First-principles data

We ran TASK on triclinic Cu₄SiGeS₆ (space group P1) and found that its CBM effective mass is 0.36 m₀.
We ran r2SCAN on triclinic In₄Ta₂O₁₁ (space group P-1) and found that its directionally averaged hole effective mass (harmonic mean) is 1.810 m₀.
We ran QSGW on tetragonal Sn₂HfPbO₆ (space group P4mm) and found that its calculated smallest valence-to-conduction band gap at the same k-point is 4.219 eV.
We ran r2SCAN on tetragonal Fe₃Pt₁₂Al (space group P4/mmm) (remark: not the ground state) and found that its magnetic moment is 0.91 μ_B/atom.
We ran HSEsol on rhombohedral InNiF₆ (space group R-3) (magnetic moments reversed on every other (10-10) plane) and found that its magnetic moment is 0.00 μ_B/atom.
We ran r2SCAN+SOC on monoclinic Y₄SnSbS₂ (space group P2/m) and found that its formation enthalpy is -1.68 eV per atom.
When tetragonal La₃Si₂ (space group P4/mbm) is calculated with PET-OMat-S (machine-learned potential) (remark: without LO-TO splitting), the highest-frequency Γ mode without LO–TO splitting is 322 cm^-1.
When tetragonal BaMgIn₃ (space group I-4m2) (under 1 GPa) is calculated with HSEsol, the calculated bandgap energy is 0.00 eV.